Simulation summary

Formula & Symmetry & Functional & Interband ε_2 averaged over 800–2500 nm \\
\hline
AgGa2Te4 (silver gallium telluride) & P-42m & r²SCAN+rVV10 & 2.7 \\
intermetallic Zr2Zn3Al3 & Pmmm & r2SCAN & 13 \\
LaZnGe (lanthanum zinc germanide) & P6_3/mmc & r2SCAN & 20 \\
Y3Cu4Ge2 (yttrium copper germanide) & P-62m & r2SCAN & 17 \\
intermetallic Zr4FeRh & I422 & r2SCAN & 60 \\
Ba2Pd6SnSi & C2/m & r2SCAN & 20 \\
intermetallic RhCu6Au & P4/mmm & r2SCAN & 40 \\
intermetallic ScPdAgZn & F-43m & r2SCAN & 33 \\
intermetallic NbRh3Zn2 & Cmmm & r2SCAN & 33 \\
intermetallic WMo2 & Cmcm & r2SCAN & 23 \\
Pd2AuBi & P4/mmm & r2SCAN & 34 \\
Ca3HfRh4 & P4/mmm & r2SCAN & 38 \\
Mg2Ir3Ge2 (magnesium iridium germanide) & R-3m & r2SCAN & 20 \\
La2Ni3GaSi4 (lanthanum nickel gallium silicide) & P-4m2 & r2SCAN & 24 \\
Ba2Al2Ge3 (barium aluminum germanide) & C2/m & r2SCAN & 9.7 \\
Pd6GaAl & Cmmm & r2SCAN & 37 \\
intermetallic Ca6MgAg & I4/mmm & r2SCAN & 17 \\
Rh2FeAl & P4/mmm & r2SCAN & 21 \\
Y4BSe2S & I-4m2 & r2SCAN & 12 \\
ordered ScGa0.25Al0.75 & R-3m & r2SCAN & 21 \\
intermetallic SrLaMg2Ni & P4/mmm & r2SCAN & 24 \\
LaPdAl4Ge2 (lanthanum palladium aluminum germanide) & R-3m & r2SCAN & 19 \\
intermetallic Mn2VAl & P4/mmm & r2SCAN & 20 \\
HoPtGe & Pnma & r2SCAN & 20 \\
intermetallic NbPt5Al & P4/mmm & r2SCAN & 23 \\
Ca5YSe6 & C2/m & r²SCAN+rVV10 & 0.10 \\
SrCuSi2 (strontium copper silicide) & P2_1/m & r2SCAN & 23 \\
intermetallic Ni4Pd5 & I4/mmm & r2SCAN & 56 \\
Pt7InSb2 (platinum indium antimonide) & I4/mmm & r2SCAN & 44 \\
DyAl2Si2 & P-3m1 & r2SCAN & 15 \\
CaNi6Si4 (calcium nickel silicide) & P-6m2 & r2SCAN & 38 \\
K3Ag4F12 (potassium silver fluoride) & Im-3 & r2SCAN & 6.1 \\